{"formula": "Al2 Mg1 O4", "sg": "Fd-3m, #227", "case": "brittle cleavage parallel to the (100) crystallographic plane, spinel-type, cut at an interplanar gap of 0.90 Å giving O and Mg terminations on the two faces", "xc": "r²SCAN", "remark": "on a k-mesh that may miss the band edges", "calculated band gap (at a rigid opening of 0.15 Å) [eV]": 6.07, "calculated band gap (at a rigid opening of 0.3 Å) [eV]": 5.78, "calculated band gap (at a rigid opening of 0.45 Å) [eV]": 5.40, "calculated band gap (at a rigid opening of 0.6 Å) [eV]": 4.96, "calculated band gap (at a rigid opening of 0.8 Å) [eV]": 4.32, "calculated band gap (at a rigid opening of 1.05 Å) [eV]": 3.51}
{"formula": "AlAs", "sg": "F-43m", "case": "under a constant hydrostatic tension of 2 GPa, in tension along [100], other stresses relaxed, stress and strain counted from the hydrostatic state", "xc": "r²SCAN", "remark": "on a coarse k-mesh that may miss the band edges", "band gap (at r2SCAN's highest stress) [eV]": 0.00}